First-principles data

* the gas-phase dissociative ionization e⁻ + Ge(NHMe)(NEtMe) → Ge(NHMe)⁺ + NEtMe + 2 e⁻: CCSD(T)//ωB97X-D3(BJ) (remark: not checked against measurements) thermodynamic energy threshold E_thr at 0 K 9.77 eV
* V2N [P-31m], O trapped at a vacancy of N, lowest-energy N site, O with 6 V neighbours, incl. vacancy formation energy, O from H2O with H2 as by-product, μ(N) from elemental N: PBEsol on rescaled r2SCAN geometries (remark: not checked against measurements) energy of solution ΔE_sol (ZPE not included) 1.98 eV, solution energy including r2SCAN zero-point energy 1.77 eV
* VSi2 [P6222], P trapped at a vacancy of V: RPBE on rescaled r2SCAN geometries (remark: not checked against measurements) base-10 logarithm of the number of vacancies per host atom needed to bind half of the phosphorus atoms at 100 °C -40.3, base-10 logarithm of the number of vacancies per host atom needed to bind half of the phosphorus atoms at 400 °C -22.8, base-10 logarithm of the number of vacancies per host atom needed to bind half of the phosphorus atoms at 800 °C -14.7
* sapphire (Al2O3), Li_{Al} center, q = -2, point group C3: r²SCAN interatomic distance d_Li–O from the defect Li, averaged over 3 adjacent O atoms 1.910 Å, total spin magnetic moment 0 μB
* ferroelectric orthorhombic HfO2, Ta_{Hf}–H_{i} pair, charge -3, C1 symmetry, local vibrational mode: the 2nd highest of 3: r²SCAN harmonic frequency 1327 cm⁻¹, harmonic wavenumber with deuterium substituted for the hydrogen atom of the defect 955 cm⁻¹
* SiH3Cl* dissociation into SiH2Cl* and H* on Si-terminated TaSi2(10-12) with 7.9 preadsorbed Br atoms per nm², lateral cell area: 1.53 nm²: rev-vdW-DF2 (remark: this method missed its lab check on clean surfaces' barriers; the surface itself rearranges; the layer rearranges into a higher form than its reference, and a lower one may exist; an adsorbed state may be short-lived; the layer has a lower arrangement that the search missed; may include a further rebuilding of the surface) reverse Ea relative to isolated adsorbed products 0.87 eV
* Ti2AlC [P63/mmc], He trapped at a vacancy of C, nearest neighbors of He: 3 Ti: r²SCAN Bader charge on He -0.20 e, helium atomic volume V from Bader partitioning 4.7 Å3
* AlN(0001) with 0.75 ML OH and 0.25 ML H2O together capping every top Al atom, Cl atom (bonded to B; accepting 2 H bonds from O; one of 3 alike) of intact adsorbed BCl3, areal coverage of 1.00 per square nanometer: HSE06 ΔSCF on r2SCAN+rVV10 geometries (remark: not checked against measurements; the slab has an unscreened polarization field; the surface is metastable, as it has a lower form; a bond of the surface opens) Cl 2p3/2 core-electron binding energy shift (ΔCEBE) relative to Cl bound to B in an isolated BCl3 molecule -3.07 eV
* N_C + H near the 4H-SiC/SiO2 interface (polar faces), in the 4H-SiC, 3.9 Å away from interface 1 with SiO2, Si face (0001): HSE (remark: one site in one model; the passivant doesn't stay bonded at the defect; its depth differs with its charge; not checked against measurements) binding energy relative to an isolated H atom (positive if bound) with the Fermi level at the 4H-SiC valence band maximum 1.32 eV
* diffusion of the pair of substitutional O and a vacancy on N sites along the Σ5 (210)[001] symmetric tilt grain boundary in rock-salt TiN: GGA-PBEsol (remark: not checked against measurements) migration energy along [001] 2.40 eV, migration energy along [1-20] 2.91 eV, lowest activation energy for migration along the boundary minus that in the bulk -0.96 eV, migration barrier in the easiest direction minus the bulk's, plus the segregation energy -1.33 eV
* CoSi2 [Fm-3m], cleavage through a sheet of Ga on Si sites in the (111) plane, fluorite prototype, 2.05 Ga/nm² or 1 per 4 primitive cells in the plane, uncharged cell, cleavage between planes with d = 1.53 Å, Si outermost on both fracture surfaces: RPBE on rescaled r2SCAN geometries (remark: not checked against measurements) relaxed ΔW_sep per Ga atom (bulk-to-surface E_seg, negative if embrittling) -0.42 eV, relaxed (W_sep − W_sep,pure)/W_sep,pure -5.1 %, relaxed cleavage energy (sum over both faces) 2.49 J m⁻²
* InF3(01-12) surface, ligand transfer F* + SiHCl(CH3)2 → Cl* + SiHF(CH3)2, which hands Cl to a top In atom (originally bonded to 6 F), A = 1.17 nm² per surface cell: ωB97M-V//r2SCAN+rVV10 (remark: not checked against measurements) energy of the most strongly bound state found relative to the separated reactants -1.28 eV, ΔEr from the lowest-energy bound state found to the separated products 0.57 eV
* AlAs [F-43m], constant hydrostatic P = 4 GPa, tension ∥ [100], other σij relaxed, σ and ε referenced to the state under P alone: r²SCAN (remark: not checked against measurements; in r2SCAN an instability sets in before the peak) ideal tensile strength (first maximum of the true stress) 29.6 GPa, critical engineering strain εc at peak tensile stress 32.5 %
* Co at the Ir Σ3 (111)[1-10] symmetric tilt GB (fcc), area per solute atom of 0.77 nm²: GGA-PBEsol (remark: the same calculation in r2SCAN missed its lab check) segregation energy at the most stable site, relative to a substitutional site in bulk Ir (negative = favorable segregation) -0.14 eV
* polar orthorhombic (Pca21) ZrO2 with Ho on 12.5% of the cation sites and compensating vacancies on 3.12% of the O sites, stress-free, one quasi-random Zr28Ho4O62 cell: HSE (remark: not checked against measurements; a more distorted form of the stress-free polar phase is lower) lattice parameter a 5.284 Å, lattice parameter b 5.100 Å, c 5.152 Å
* magnesium-doped wurtzite ZnS (41.7% of cation sites), cell and ions relaxed to zero stress, single Zn28Mg20S48 SQS cell: GGA-PBEsol (remark: the same calculation in HSE06 missed its lab check) calculated band gap Eg (counting any defect levels) 2.56 eV